4H-silicon carbide, Mg atom occupying a Si lattice site adjacent to the F interstitial, 4H polytype, charge -1, C1 but nearly Cs symmetry, local vibrational mode: the 4th highest of 6 found about its light atoms, mostly of atoms other than the defect's F and Mg by r2SCAN (remark: the structure changed as it relaxed; further local modes may be missing; may lie within the host's longitudinal optical band) => share of the mode's kinetic energy (on a C 2.08 Å from the defect's Mg) 0.32, share of the mode's kinetic energy (on a C 2.03 Å from the defect's Mg, the higher in share of 2 such) 0.18, share of the mode's kinetic energy (on a C 2.03 Å from the defect's Mg, the lower in share of 2 such) 0.11
HfZrO4 (HZO) [Pc], Ag atom occupying a Hf lattice site, M_tot = 1 μ_B at q = -2, M_tot = 0 μ_B at q = -3 by DD-r2SCAN (remark: the host also self-traps holes; such values missed their lab check) => vertical emission energy if radiative (hole capture at charge -3) 2.09 eV, vertical photoionization energy (hole release from charge -2) 4.28 eV